Calculated properties

Ir on Ge's site in alpha-GeTe (space group R3m) was studied in r²SCAN+rVV10, where its Bader charge of the Ir atom in charge state +1 equals -0.20 e and its Bader charge of the Ir atom in charge state -3 equals -0.73 e.
Within DFT (r2SCAN), an O atom (bonded to 2 Ga and 1 Zn; to 1 In, 2 Ga and 1 Zn without the defect; 3.09 Å from the defect) at an O vacancy (charge +2; the missing O was bonded to 2 Ga and 1 Zn; nearest metals Zn at 1.9 Å, Ga at 2.1 Å, Ga at 2.7 Å, In at 3.6 Å and Ga at 3.8 Å) in InGaZnO4 in the amorphous phase (remark: such values missed their lab check; a learned potential made the glass; includes a lasting rearrangement of the glass; the sign means little, as η is near 1) is found to have a ¹⁷O quadrupole coupling constant (C_Q) of 4.71 MHz and an EFG asymmetry parameter η of 0.95.
Tc on Ga's site in wurtzite GaN (space group P63mc) (net spin 1 μB at charge +1 and 0 μB at charge 0) was studied in HISS (remark: this method missed its lab check), where its (+/0) donor level above the valence band equals 2.59 eV and its (+/0) donor level below the conduction band equals 1.47 eV.
Within HSE06 on r²SCAN+rVV10 geometries, polar o-phase HfO2 with Zr on 50% of cation sites, the dopants occupying neighbouring cation planes one after another, perpendicular to the Pca2_1 c axis (crossing pathway (O through the cation planes, via Pbcm), uniform ferroelectric switching in a Hf16Zr16O64 supercell at zero stress) (remark: not checked against measurements) is found to have a polarisation switching barrier of 181.9 meV per formula unit.